Computed values

| Crystal | Theory | Remark | Dissociation energy at 0 K [eV] |
|---|---|---|---|
| fragmentation pathway [HOCl]⁺ → OH + [Cl]⁺ (gas phase) | ωB97M-V//ωB97X-D3(BJ) | not checked against measurements | 4.41 |
| fragmentation of gaseous MoClBr4⁺ to MoClBr3⁺ and a neutral Br atom | ωB97M-V//ωB97X-D3(BJ) | not checked against measurements; unsure, as CCSD(T) disagrees; a ground state's spin is unsure | 0.51 |